- unmodified aluminum (111), ordered monolayer of the amine C6H7N (R-NH2 → RNH2*, R = phenyl), 4.84 molecules per square nanometre, with 2 in the computational cell: r2SCAN+rVV10 on rev-vdW-DF2 geometries (remark: this kind of calculation missed its lab check; such changes were mostly too negative; a thicker slab binds a little more weakly; not every molecule is bonded to the surface) change in work function after coating (Δφ) -1.62 eV